Calculated properties

r2SCAN run on MoPAs (Cmc21), (010) surface, 5.8 Å film finished: average DOS within approximately ±0.2 eV of the Fermi level = 0.690 states/eV per atom